Within r2SCAN on r2SCAN+rVV10 geometries, a surface Hf atom (bonded to 6 O, and to N of the adsorbate; 1.5 Å below the adsorbate-free surface's top heavy atom; one of 2 alike) beside the adsorbed product of the step O-H* + Ta(NtBu)(NEt2)3 → O-Ta(NtBu)(NEt2)2* + HNEt2 on hydroxylated monoclinic HfO2(-111), with 2.3 terminal OH and 2.3 bridging OH per nm² (coverage 0.76 per nm²) (remark: the product may have lower forms) is found to have a ground-state Bader charge of Hf of 2.64 e, a Bader atomic charge q(Hf) in the core-hole final state, hole charge counted of 2.75 e and a range (max − min) of Hf 4f7/2 shifts over like atoms in the initial-state approximation of 0.26 eV.